{"formula": "Sr2K2NiO2Se2", "sg": "I4/mmm", "xc": "r2SCAN", "remark": "doubtful", "mean atomic volume [Å^3/atom]": 21.1}
{"formula": "monoclinic rubidium cesium potassium fluoride RbCs2K2F5", "sg": "No. 12", "xc": "PBEsol", "static εr": 8.8}
{"formula": "AlIn3O4", "sg": "Amm2", "xc": "PBEsol+D3(BJ)-ATM", "electron band mass [m₀]": 0.20}
{"formula": "tetragonal tantalum niobium cobalt silicide TaNbCo2Si2", "sg": "No. 115", "xc": "r2SCAN", "calculated energy band gap [eV]": 1.20}